r²SCAN+rVV10 run on amorphous SiO2 with 4.1 OH/nm², reaction C4H11O2Si* + H2 → C4H12O2Si + H* at a full inhibitor layer of butyltrihydroxysilane (bound by Si(nBu)(OH)3 + H* → SiC4H11O2* + H2O; 2.8 per nm²), simulation cell cross-section 1.45 nm² (remark: one patch of a glass that a learned potential made; the slab has a lower form) finished: Bader net atomic charge of the reacting O at the saddle point = -1.54 e, Bader net atomic charge of the reacting Si at the saddle point = 3.14 e